* intermetallic TiPt2Cu(110) surface [P4/mmm], 4.6-Å-thick slab: TM WF 4.74 eV